Calculated properties

| compound | symmetry | theory | result |
|---|---|---|---|
| ThAu2Si2 | I4/mmm | r2SCAN meta-GGA | phonon-limited resistivity at 300 K along the most conductive direction (r2SCAN) 27.36 uOhm cm |
| SnSc$_2$Te | #187 | r2SCAN meta-GGA | phonon-limited resistivity at 300 K along the most conductive direction (r2SCAN) 27.39 uOhm cm; maximum-to-minimum directional resistivity ratio from the r²SCAN functional 1.82; ρ$_{ph}$(77 K) from Ziman's formula with r2SCAN 4.46 uOhm cm; phonon-limited (1/ρ)(dρ/dT) at T = 300 K from r2SCAN 0.37 % per K; electron transport lifetime τ$_{tr}$ at 300 K (Drude model, r2SCAN) 26.4 fs; ħω_p (r²SCAN) 2.40 eV |
| Zn$_3$NiLu$_3$Ge$_2$ | #189 | r2SCAN meta-GGA | phonon-limited resistivity at 300 K along the most conductive direction (r2SCAN) 38.68 uOhm cm; maximum-to-minimum directional resistivity ratio from the r²SCAN functional 1.41; ρ$_{ph}$(77 K) from Ziman's formula with r2SCAN 8.63 uOhm cm; phonon-limited (1/ρ)(dρ/dT) at T = 300 K from r2SCAN 0.35 % per K; electron transport lifetime τ$_{tr}$ at 300 K (Drude model, r2SCAN) 11.1 fs; ħω_p (r²SCAN) 3.03 eV |
| RhKAs | #129 | r2SCAN meta-GGA | phonon-limited resistivity at 300 K along the most conductive direction (r2SCAN) 27.72 uOhm cm |
| NiAs-type ScTe | #194 | r2SCAN meta-GGA | phonon-limited resistivity at 300 K along the most conductive direction (r2SCAN) 28.04 uOhm cm; maximum-to-minimum directional resistivity ratio from the r²SCAN functional 2.17; ρ$_{ph}$(77 K) from Ziman's formula with r2SCAN 7.24 uOhm cm; phonon-limited (1/ρ)(dρ/dT) at T = 300 K from r2SCAN 0.36 % per K; electron transport lifetime τ$_{tr}$ at 300 K (Drude model, r2SCAN) 11.4 fs; ħω_p (r²SCAN) 3.13 eV |
| L12 Pd$_3$La | #221 | r2SCAN meta-GGA | phonon-limited resistivity at 300 K along the most conductive direction (r2SCAN) 7.79 uOhm cm |
| AlB2-type Al$_2$Th | - | r2SCAN meta-GGA | phonon-limited resistivity at 300 K along the most conductive direction (r2SCAN) 16.73 uOhm cm; maximum-to-minimum directional resistivity ratio from the r²SCAN functional 1.49; ρ$_{ph}$(77 K) from Ziman's formula with r2SCAN 2.78 uOhm cm; phonon-limited (1/ρ)(dρ/dT) at T = 300 K from r2SCAN 0.38 % per K; Drude transport lifetime τ$_{tr}$ at T = 300 K 57.5 fs; ħω_p (r²SCAN) 2.13 eV |
| Th4GeAs3 | Pm-3m | r2SCAN meta-GGA | phonon-limited resistivity at 300 K along the most conductive direction (r2SCAN) 18.46 uOhm cm; maximum-to-minimum directional resistivity ratio from the r²SCAN functional 1; ρ$_{ph}$(77 K) from Ziman's formula with r2SCAN 3.37 uOhm cm; phonon-limited (1/ρ)(dρ/dT) at T = 300 K from r2SCAN 0.352 % per K; electron transport lifetime τ$_{tr}$ at 300 K (Drude model, r2SCAN) 13.7 fs; ħω_p (r²SCAN) 4.39 eV |